| Formula | Space group | Case | Functional | Remark | Frequency at which the cumulative κL reaches 50% of its total [THz] | Phonon mean free path ℓ at which the normalised accumulated κ is 50% [nm] |
|---|---|---|---|---|---|---|
| rhombohedral indium gallium zinc oxide (ZnInGaO4) | R3m | Sr atom occupying a Zn lattice site (Sr_Zn), ordered model, neutral, 1e20 defects/cm³, 300 K, relaxation-time approximation | PBEsol (partly with r2SCAN force constants) + T-matrix and Boltzmann transport | the same calculation in r2SCAN missed its lab check; the real, disordered material conducts heat much less well | 1.4 | 120 |